Computed values

According to r2SCAN+rVV10, an inhibitor layer of CF3C2H4SH (bound by CF3C2H4SH + OH* → C3H4SF3* + H2O) on amorphous Al$_2$O$_3$ with 7.2 OH per 100 Å² of surface (simulation cell cross-section 1.11 nm²) (remark: this method missed its lab check on layers' densities and losses; one patch of a glass that a learned potential made; the slab has a lower form) has an incremental reaction energy per molecule from 0 to 0.9 molecules per nm² of -0.09 eV and an incremental reaction energy per molecule from 0.9 to 1.8 molecules per nm² of -0.12 eV. According to scalar-relativistic LDA, an isolated pair of neutral Hf and W atoms (lowest electronic state found, relative to the separate atoms) (remark: not checked against measurements) has an E$_{int}$ at R = 0.9 Å of 429.8 eV and an E$_{int}$ at R = 1 Å of 251.1 eV.